When a periodically ordered alloy containing 1 Bi_P per 8 P lattice sites in InP in F$\bar{4}$3m, No. 216 (neutral In8P7Bi cell of symmetry F-43m, in tension along [111], other stresses relaxed) is calculated with DFT (r2SCAN), the energy relative to the unstrained structure at 1% tensile strain is 0.8 meV/atom, the energy relative to the unstrained structure at 2.5% tensile strain is 5.2 meV/atom, the energy relative to the unstrained structure at 5% tensile strain is 20.5 meV/atom, the energy relative to the unstrained structure at 7.5% tensile strain is 45.0 meV/atom, the energy relative to the unstrained structure at 10% tensile strain is 77.4 meV/atom and the energy relative to the unstrained structure at 12.5% tensile strain is 116.0 meV/atom.